Calculated properties

1. α-cristobalite SiO2(101) with 4.9 single silanols per nm², reaction O-SiMe3* + H2O → O-H* + SiMe3(OH) (inhibitor's displacement; following O-H* + SiMe3(NMe2) → O-SiMe3* + HNMe2; the grafted Si is bonded to one O of the surface), 1.63 nm² cell: transition-state theory on rev-vdW-DF2//r2SCAN+rVV10 (remark: not checked against measurements) log10(k/s⁻¹) from the adsorbed state at 300 °C -2.2, log10(k/s⁻¹) from the adsorbed state at 400 °C -0.2